Calculated properties

RPBE at r2SCAN's lattice run on Si, Sb–H complex (Sb_Si–Hᵢ), q = 0, C3v finished: length of the H–Si bond at the defect center in a supercell of 64 lattice sites with single-k-point sampling = 1.580 angstrom
HSE06 at r2SCAN's lattice run on HfSiO₄ (I4₁/amd, No. 141), P–H complex (P_Si–Hᵢ), q = -2, point group C1 (remark: the structure may be metastable in r2SCAN) finished: length of the shortest H–Si bond at the defect center = 1.553 angstrom, interatomic distance d_P–O from the defect P, averaged over 3 adjacent O atoms = 1.578 angstrom